Calculated properties

Formula, Space group, System, Method, Remark, Result
LiSc2NbO6, No. 146, +4.5% biaxial strain in the (0001) plane, PBEsol0+SOC, without LO-TO splitting, top zone-centre optical mode 722 1/cm
SrSc2O4, Ama2, -0.5% biaxial strain in the (010) plane, HISS, -, calculated Eg^dir 5.820 eV
BiRhBr6, C2, -, LDA, doubtful: it includes the strain energy of another functional's geometry, E_form -0.86 eV per atom
SrGa2Si2, No. 164, -, PET-OMat-S (machine-learned potential), -, E_form -0.22 eV per atom